{"formula": "ZrTiFe2Ir2Ga2", "sg": "P-4m2", "case": "P-4m2 site ordering, fraction of unlike pairs = 67%", "xc": "r²SCAN", "theoretical electronic band gap [eV]": 0.00}
{"formula": "VAu6Ni", "sg": "P4/mmm", "xc": "PBEsol+DMFT", "theoretical electronic band gap [eV]": 0.00}
{"formula": "Ba2SeTe", "sg": "P4/nmm", "xc": "HSE06", "theoretical electronic band gap [eV]": 2.36}
{"formula": "C4H20Cl6Ir2O6", "sg": "P-1", "case": "+1.6% isotropic strain within the (001) plane", "xc": "r²SCAN+D3(BJ)", "theoretical electronic band gap [eV]": 2.47}
{"formula": "Zr3NbTi2Ge4", "sg": "Amm2", "case": "+1.6% isotropic strain within the (100) plane", "xc": "SCAN", "theoretical electronic band gap [eV]": 0.00}
{"formula": "CaPtS3", "sg": "P6_3/mmc", "xc": "SCAN", "theoretical electronic band gap [eV]": 0.56}
{"formula": "AlInTeS5", "sg": "P1", "xc": "HSE06", "theoretical electronic band gap [eV]": 2.44}
{"formula": "Cu2SiS4", "sg": "I-42m", "xc": "HSE06", "theoretical electronic band gap [eV]": 0.00}
{"formula": "PtGa2SnO6", "sg": "R3", "xc": "HSE06", "theoretical electronic band gap [eV]": 0.00}
{"formula": "Mn2InTaO6", "sg": "R3", "xc": "HISS", "theoretical electronic band gap [eV]": 4.87}
{"formula": "Ge3AsO4F3", "sg": "P1", "xc": "HSE06", "theoretical electronic band gap [eV]": 4.87}
{"formula": "Cu4AgGa", "sg": "Cmmm", "xc": "HSE06", "theoretical electronic band gap [eV]": 0.00}